surface-bound atomic sulfur on molybdenum (111), 1.9 S atoms/nm², most stable site / rev-vdW-DF2 / height of S above the clean surface's top atoms: 0.97 Å / distance from S to the nearest Mo: 2.47 Å / Bader charge of S: -0.89 e